{"formula": "hexagonal YPd₂In", "sg": "P6₃/mmc", "xc": "r2SCAN meta-GGA", "shortest Pd–In distance [Å]": 2.75, "shortest Y–Pd distance [Å]": 2.99}
{"formula": "Sr2Ag2Al", "sg": "Fdd2", "xc": "r2SCAN meta-GGA", "shortest Ag–Al distance [Å]": 2.70, "shortest Sr–Ag distance [Å]": 3.28}
{"formula": "rhombohedral TlIF₆", "sg": "R-3m", "xc": "r2SCAN meta-GGA", "shortest I–F distance [Å]": 2.00, "shortest Tl–F distance [Å]": 2.95}
{"formula": "triclinic TlSn₂MoF₈", "sg": "P-1", "xc": "r2SCAN+U", "shortest Sn–F distance [Å]": 2.03, "shortest Mo–F distance [Å]": 2.06, "shortest Tl–F distance [Å]": 2.73}
{"formula": "NiPtCuIn", "sg": "F-43m", "xc": "r2SCAN meta-GGA", "shortest Ni–Cu distance [Å]": 2.65, "shortest Pt–Cu distance [Å]": 2.65, "shortest Pt–In distance [Å]": 2.65}
{"formula": "monoclinic Ba₈Ag₂Zn", "sg": "C2/m", "xc": "r2SCAN meta-GGA", "shortest Ba–Ag distance [Å]": 3.39, "shortest Ba–Zn distance [Å]": 3.52}
{"formula": "tetragonal NaBa₄Al₂B₈O₁₈Cl₃", "sg": "P4₂nm", "xc": "r2SCAN meta-GGA", "shortest B–O distance [Å]": 1.35, "shortest Al–O distance [Å]": 1.75, "shortest Na–O distance [Å]": 2.52, "shortest Na–Cl distance [Å]": 2.66, "shortest Ba–O distance [Å]": 2.75, "shortest Ba–Cl distance [Å]": 3.12}
{"formula": "orthorhombic ordered Zr₀.₅Ti₀.₅Rh", "sg": "Cmcm", "xc": "r2SCAN meta-GGA", "shortest Ti–Rh distance [Å]": 2.57, "shortest Zr–Rh distance [Å]": 2.75}